Simulation summary

| Compound | Space group | Method | Result |
|---|---|---|---|
| tetragonal Mg2Hg2SeTe3 | P-4m2 | HLE16 | electron effective mass 0.17 m_0 |
| monoclinic LaYTe2F2 | P2/m | HSE06 hybrid DFT | density 5.431 g/cm³; mean NN distance 2.738 angstrom; lattice parameter a 7.399 angstrom; cell length b 4.274 angstrom; c-axis lattice parameter 10.40 angstrom; conventional-cell β 104.3 degrees |
| trigonal RbMgSbCl6 | P312 | HSE06 hybrid DFT | lowest Γ-point phonon frequency excluding acoustic modes (imaginary reported as negative) 30.25 cm-1 |
| tetragonal PrScSi | I4/mmm | PBEsol+U | density of electronic states g(E) within roughly 0.2 eV on either side of the Fermi level 0.939 states/eV per atom; spin polarisation of the electronic states near the Fermi level 23.13 %; largest single-site spin moment (m_max) 2.187 Bohr magnetons |